First-principles data

When HgSb2Se2Cl2 in C2/m is calculated with PET-OMAD-S+D3(BJ) (machine-learned potential) (remark: without LO-TO splitting), the ω_max(Γ) is 208 1/cm.

We ran HSE on KFeF6 in R-3m (remark: without LO-TO splitting) and found that its ω_max(Γ) is 684 1/cm.